{"formula": "Hf3PtSe8", "sg": "C2/m", "case": "sheet, 2 layers", "xc": "PET-OMAD-S+D3(BJ) (machine-learned potential)", "cleaving energy [J/m^2]": 0.72}
{"formula": "W3Mo2S10", "sg": "Cm", "case": "sheet, 2 layers", "xc": "HSE06+D3(BJ)", "remark": "doubtful", "ionisation energy [eV]": 5.75}
{"formula": "Bi5Sb7", "case": "(010) film, about 13 Å thick ({11-20} on the underlying hexagonal axes)", "xc": "BEEF-vdW", "E_vac − E_CBM [eV]": 4.37}
{"formula": "cubic NaReF6", "sg": "Fm-3m, no. 225", "case": "(001)-oriented surface, 12.6 Å film", "xc": "DFT (r2SCAN)", "DOS spin polarization near EF [%]": 100, "largest on-site spin moment [μ_B]": 1.165}
{"formula": "tetragonal Ti2MnRh2CuGa2", "sg": "P-4m2, no. 115", "case": "neutral vacant copper site, 32-atom cell, from the pure elements", "xc": "DFT (r2SCAN)", "defect formation energy [eV]": 0.31}
{"formula": "hexagonal IrAl3", "sg": "P6_3/mmc, no. 194", "case": "(0001)-oriented surface, 3.9 Å film", "xc": "hybrid DFT (HSE06)", "work function [eV]": 3.17}
{"formula": "rhombohedral TiW3", "sg": "R-3m, no. 166", "case": "(0001)-oriented surface, 5.5 Å film", "xc": "DFT (r2SCAN)", "work function [eV]": 3.95}
{"formula": "GaSe", "case": "two-dimensional crystal", "xc": "hybrid DFT (HSE06)", "a [angstrom]": 3.771, "unit-cell parameter b [angstrom]": 22.29, "z_max − z_min of the atomic positions [angstrom]": 5.239}
{"formula": "tetragonal CaAgCuSi2", "sg": "I-4m2, no. 119", "xc": "AM05", "density of states within about 0.2 eV of the Fermi energy [states/eV per atom]": 0.284}
{"formula": "orthorhombic CaMn2NAs", "sg": "Cmcm, no. 63", "case": "neutral calcium interstitial, 30-atom cell", "xc": "DFT (PBEsol)", "total spin magnetic moment of the cell [μ_B]": 0.004, "largest on-site spin moment [μ_B]": 1.738}
{"formula": "triclinic ordered GeS0.375Se0.625", "sg": "P1, no. 1", "case": "neutral vacant germanium site (site 6 of 6), 32-atom cell", "xc": "DFT (r2SCAN)", "total spin magnetic moment of the cell [μ_B]": 0.000, "largest on-site spin moment [μ_B]": 0.000}
{"formula": "tetragonal WNi8", "sg": "I4/mmm, no. 139", "xc": "MEAM (force field)", "elastic constant C44 [GPa]": 141.6, "ν (Hill average)": 0.315, "polycrystalline longitudinal elastic wave velocity vl [km/s]": 5.854, "aggregate shear-wave velocity VS [km/s]": 3.045, "θD^el [K]": 451.6}
{"formula": "monoclinic Hf2ZrS4Se2", "sg": "C2, no. 5", "case": "two-dimensional crystal, 1 layer", "xc": "DFT (r2SCAN)", "remark": "doubtful", "effective mass of electrons [m₀]": 0.44}
{"formula": "orthorhombic Rh2O3", "sg": "Pbcn, no. 60", "case": "(100)-oriented surface, 7.2 Å film", "xc": "hybrid DFT (HSE06)", "E_vac − E_CBM [eV]": 3.49}
{"formula": "orthorhombic K3Pt2O4", "sg": "Cmcm, no. 63", "case": "neutral vacant platinum site (site 1 of 2), 36-atom cell, from the pure elements", "xc": "DFT (PBEsol)", "defect formation energy [eV]": 2.07}
{"formula": "triclinic SrAu3Si2", "sg": "P-1, no. 2", "xc": "HISS", "density of states within about 0.4 eV of the Fermi energy [states/eV per atom]": 0.303}
{"formula": "CoCl3", "case": "neutral chlorine on the cobalt site in a sheet, 32-atom cell", "xc": "DFT (r2SCAN)", "E_vac − E_CBM [eV]": 6.47}
{"formula": "tetragonal BaNi2SnSb", "sg": "P4/nmm, no. 129", "case": "(100)-oriented surface, 9.0 Å film", "xc": "DFT (PBEsol)", "γ_surf [J/m^2]": 0.86}
{"formula": "monoclinic Ag4PtCu3", "sg": "C2/m, no. 12", "xc": "PET-OMat-S (machine-learned potential)", "average volume per atom [Å^3/atom]": 15.4}
{"formula": "Ca4Zn3In", "sg": "I4/mmm", "case": "(100) surface, 5.2 Å film", "xc": "DFT (PBEsol)", "density of states within about 0.2 eV of the Fermi energy [states/eV per atom]": 0.654}
{"formula": "monoclinic Mg3La4Co2", "sg": "P2/m, no. 10", "xc": "hybrid DFT (HSE06)", "density of states within about 0.2 eV of the Fermi energy [states/eV per atom]": 0.774}
{"formula": "tetragonal Ta4WRu", "sg": "P4/mmm, no. 123", "xc": "DFT (PBEsol)", "average volume per atom [Å^3/atom]": 16.5}
{"formula": "hexagonal WNi3", "sg": "P6_3/mmc, no. 194", "case": "(0001)-oriented surface, 4.2 Å film", "xc": "DFT (r2SCAN)", "mean nearest-neighbor separation [angstrom]": 2.425, "slab thickness between the outermost nuclei [angstrom]": 2.198, "shortest interatomic contact [angstrom]": 2.425}
{"formula": "rhombohedral YZrPSe", "sg": "R3m, no. 160", "case": "neutral selenium interstitial, 28-atom cell, from the pure elements", "xc": "DFT (PBEsol)", "defect formation energy [eV]": 2.46}